Computed values

Q: What does r²SCAN give for Ge1 Hf1 in Cmcm?
A: The volume is 18.1 Å3/atom.